With ωB97X-D3(BJ), we obtain for the transition state of the gas-phase protolysis Ti(NH2)CpCl2 + NH3 → Ti(NH2)2CpCl + HCl (elementary reaction 1 of 2 in the spin-singlet route) a magnitude of the imaginary frequency of 39 cm-1 and a total Hirshfeld charge on the first reactant's atoms of -0.18 e. Calculations on the band of the bend of SH bonded to Ge (the higher in wavenumber of 2 such; one mode per cell) at the reacting site before the step S-H* + SiMe3(NMe2) → S-SiMe3* + HNMe2 on fully passivated Ge(100)-2×1 with one SH on each dimer atom along one side of the row and one H on each along the other (slab model with a cell area of 1.3 nm²) with rev-vdW-DF2 (remark: not checked against measurements) yield an infrared intensity (per cell, field normal to the surface) of 0.6 km/mol. Calculations on Cl interstitial migration in quartz-type germania (path: the lowest for long-range travel along one line, charge +1) with HSE06 (remark: not checked against measurements) yield a migration barrier of 0.81 eV, a migration volume (positive if pressure raises the barrier) of 11.3 Å³, a slope of the migration barrier with tensile biaxial strain in the (001) plane of -46 meV/%, a slope of the migration barrier with tensile strain under uniaxial stress along [100] (minimum over orientations) of -52 meV/% and a slope of the migration barrier with tensile strain under uniaxial stress along [100] (maximum over orientations) of 5 meV/%. Calculations on CH₃ adsorbed on an aluminum-terminated Al₃Ta(110) slab precovered with 5.7 iodine atoms per nm² (periodic surface cell of 1.4 square nanometres) with rev-vdW-DF2 (remark: the layer rearranges into a higher form than its reference, and a lower one may exist) yield a net Bader charge on the adsorbate of -0.68 e, a work function change on adsorption of 0.07 eV and a highest harmonic wavenumber of the adsorbate of 3017 cm-1. With DD-PBE0 on HSE06 geometries, we obtain for a complex of a substitutional N impurity at the O site and a substitutional S impurity at the O site (N_O–S_O) in wurtzite zinc(II) oxide (P6₃mc) (charge 0, spin 1/2, about Cs symmetry, nucleus: Zn with 3 O at 1.96 to 1.99 Å and 1 N at 1.97 Å, 1.97 Å from the atom with the most spin, mean of 2 alike) (remark: the isotropic part lacks core polarization) an isotropic ⁶⁷Zn hyperfine coupling a of -4.74 MHz and an axial ⁶⁷Zn hyperfine coupling b (A∥ = a + 2b) of 4.51 MHz. With r2SCAN+rVV10, we obtain for the band of the bend of SiH bonded to three Si (10 modes per cell) at the reacting site before the step Si-H* + Ir(acac)3 → Si-Ir(acac)2* + Hacac on Si(100)-(2×1), with one H on each dimer atom (1.2 nm² cell) a harmonic wavenumber (intensity-weighted mean) of 622 cm-1 and a harmonic wavenumber with D in place of H of 460 cm-1. With r2SCAN on PBEsol geometries, we obtain for amorphous Ti₄₈Al₁₂O₄₀ (a-Ti₄₈Al₁₂O₄₀) (formed by rapid cooling of the melt) (remark: a learned potential made the glass) a density of states at the Fermi level of 0.50 states/(eV atom). Calculations on an O atom (bonded to 3 Ga; 3.86 Å from the defect) at interstitial H (charge -1; as H on metal; nearest metals Ga at 1.6 Å, Ga at 2.7 Å, Zn at 3.0 Å, Zn at 3.0 Å and Ga at 3.1 Å) in amorphous ternary oxide containing gallium and zinc in a mole ratio of 2 to 1 with HSE06 on r2SCAN geometries (remark: such values missed their lab check; a learned potential made the glass; usually not the lowest form at this charge) yield a quadrupole coupling C_Q of ¹⁷O of 4.18 MHz. Calculations on an ordered monolayer of the thiol C11H24OS (R-SH → RS* + ½ H2, R = 11-hydroxyundecyl) on bare Ta(110) (5.21 molecules per nm², 2 per cell) with r2SCAN+rVV10 on rev-vdW-DF2 geometries (remark: this kind of calculation missed its lab check; such changes were mostly too negative) yield a change in work function on coating of -2.14 eV. Calculations on the ligand transfer F* + Sn(acac)2 → acac* + SnF(acac), which hands acac to a top Al atom (originally bonded to 2 O and 2 F) on surface-fluorinated α-Al₂O₃(0001), 10.2 F nm⁻² (in-plane supercell area: 1.37 nm2) with rev-vdW-DF2//r2SCAN+rVV10 (remark: r2SCAN+rVV10 missed its lab check on barriers; a lower path may exist; a more strongly bound state lies off this path; the saddle covers only part of the step; the saddle may be that of another motion; the starting site has a lower form) yield an overall barrier (largest rise from any state to a later one, desorption included) of 0.78 eV. With r2SCAN, we obtain for a substitutional Tc impurity at the Si site (Tc_Si) in zinc blende GeSi (atomically ordered alloy, global-minimum geometry for each charge state q) (remark: not checked against measurements) a transition level above valence band (0/-1) of 0.21 eV, a pressure coefficient of the transition level's height above the valence band (0/-1) of -6 meV/GPa and a pressure coefficient of the transition level's depth below the conduction band (0/-1) of -11 meV/GPa. With HSE06+D3(BJ), we obtain for interstitially incorporated O close to where an amorphous HfO₂ film meets a single layer of MoS₂ (0.2 Å into the monolayer MoS2 from interface 2, bonded to 1 Hf + 1 S at charge 0, bonded to 1 H + 2 Hf at charge -2) (remark: one site in one model; the defect moves or rebonds away from this site; its depth differs with its charge; this method missed its lab check) an effective correlation energy U (charge -1) of -0.36 eV. With r2SCAN, we obtain for hafnium (Hf) (P6₃/mmc) (under (0001)[11̄00] shear, all other stress components relaxed) a volume change (at 15.4% shear strain) of -0.2 %, a volume change (at 17.5% shear strain) of -0.2 % and a volume change (at 21% shear strain) of 0.7 %. With rev-vdW-DF2, we obtain for the reaction OH* → H* + O* on Al/Cu-terminated θ-CuAl2(101) a O-H distance in the transition state (breaking bond) of 1.28 Å, a magnitude of the transition state's imaginary frequency (rigid slab) of 1385 cm-1, a net Bader charge on the adsorbate in the transition state of -1.58 e and a zero-point correction to the forward barrier of -0.19 eV. With harmonic transition-state theory on rev-vdW-DF2, we obtain for *AlH₂ → *AlH + *H on NiAl(100) (Al-terminated) (remark: this method missed its lab check on barriers) a log10 of the forward rate constant in s⁻¹ (200 °C) of 9.9, a log10 of the forward rate constant in s⁻¹ (300 °C) of 10.4, a log10 of the forward rate constant in s⁻¹ (400 °C) of 10.7 and a log10 of the backward rate constant in s⁻¹ (300 °C, per site at unit coverages) of 7.7. Calculations on a complex of a substitutional In impurity at the Sn site and a substitutional Nb impurity at the Sn site (In_Sn–Nb_Sn) in rutile stannic oxide (P4₂/mnm) (spin-1/2 center with charge +1, near-Cs symmetry) with HSE06 yield a net spin on all the In atoms of -0.01 electrons, a net spin on all the Nb atoms of 0.00 electrons, a net spin on all the O atoms of 1.02 electrons and a net spin on all the Sn atoms of -0.02 electrons. Calculations on a Ga atom (bonded to 5 O at 1.86 to 2.08 Å) (the lower in coupling of 2 such) in amorphous ternary oxide containing indium and gallium in a mole ratio of 1 to 1 (defect-free quenched configuration #6) with r2SCAN (remark: such values missed their lab check; a learned potential made the glass) yield a quadrupole coupling C_Q of ⁷¹Ga of -11.5 MHz and a field-gradient asymmetry η of 0.49. Calculations on oxygen adatom on PF₃-precovered molybdenum (110) (3.6 × 10¹⁴ PF₃ per cm²) (periodic surface cell of 1.12 square nanometres) with rev-vdW-DF2 (remark: this method missed its lab check on clean surfaces) yield a formation energy (against H2O(g) and H2(g)) of -1.83 eV and a change in adsorption energy from the clean surface (positive if weaker) of -0.01 eV. With r2SCAN ΔSCF, we obtain for an O atom (neighbours Ga at 1.88 Å (which has 4 O), Zn at 1.98 Å (4 O), Zn at 2.00 Å (4 O), Zn at 2.04 Å (4 O)) in amorphous ternary oxide containing gallium and zinc in a mole ratio of 1 to 2 (defect-free quenched configuration #6) (remark: not checked against measurements; a learned potential made the glass) a core-level O 1s binding-energy shift (relative to its element's mean in the defect-free film) of 0.85 eV. With HISS, we obtain for an F-containing As vacancy near the interface of Al₂O₃ on an Ga-terminated GaAs(001) surface (1.7 Å beneath interface 1 in GaAs, upper cation-terminated (001) GaAs–Al₂O₃ interface) (remark: one site in one model; the defect moves or rebonds away from this site; includes a wider rearrangement of the stack; a lower state of another sort isn't counted; its depth differs with its charge; not checked against measurements) a binding energy (positive if bound) relative to a free F atom (Fermi level at mid-gap of GaAs) of 5.19 eV. With ωB97M-V//ωB97X-D3(BJ), we obtain for gaseous ScCp(SiH3) (name: (cyclopentadienyl)(silyl)scandium) (remark: not checked against measurements; a ground state's spin is unsure) an adiabatic electron affinity of 0.57 eV. With r2SCAN+rVV10, we obtain for the band of the Si-O stretch of OH bonded to Si (2 modes per cell) at the reacting site after the step Al-O-H* + Hf(NMe2)4 → Al-O-Hf(NMe2)3* + HNMe2 (earlier: AlMe3 monomer binds at O-H and loses Me as CH4, then H2O replaces the grafted group's Me with OH, releasing CH4 (twice)) on α-cristobalite SiO2(101) with 4.9 single silanols per nm² (1.6 nm² cell) (remark: the product may have lower forms) a mean length of the stretching bonds of 1.614 Å and a Cartesian force constant between the bond's two atoms (along the bond) of 27.7 eV/Å². With LAK on r2SCAN geometries, we obtain for an H atom (neighbours Ga at 1.58 Å (which has 3 O), Ga at 1.93 Å (4 O); nearest O at 2.52 and 2.67 Å) at an O vacancy holding one H (charge -1; as H on metal; the missing O was bonded to 1 In and 2 Ga; nearest metals Ga at 1.8 Å, Ga at 2.0 Å, In at 2.5 Å, Zn at 3.3 Å and Ga at 3.4 Å) in a-InGaZnO (In:Ga:Zn = 1:4:1) (remark: such values missed their lab check, which had only other elements; a learned potential made the glass; it may ionize in a larger cell; metals trap two of the electrons, and in HSE06 such forms are almost never as stable as charge +1) a quadrupole coupling C_Q of ²H of 0.094 MHz and a field-gradient asymmetry η of 0.09. Calculations on vacancy-compensated Y-doped Hf₀.₅Zr₀.₅O₂ in the antipolar Pbca structure, 12.5% Y on cation sites, 3.12% V_O on O sites (film constrained in plane to the (001) net of the polar phase, biaxially strained by -2%, own lowest-energy orientation, alloy modeled by one Hf₁₄Zr₁₄Y₄O₆₂ SQS) with r2SCAN+rVV10 yield a volume per cation site of 33.88 Å³ and a mean in-plane stress (positive if tensile) of -2.0 GPa.